Q: What does PBE give for monoclinic Cs₂Sn₄Cl₅Br₅ (Cm, No. 8)?
A: The Hill shear modulus is 4.97 GPa, the aggregate Young's modulus Y (VRH) is 12.04 GPa, the isotropic Poisson ratio (VRH) is 0.212, the polycrystalline longitudinal elastic wave velocity vl is 1.901 km/s and the speed of sound (shear waves, polycrystal) is 1.149 km/s.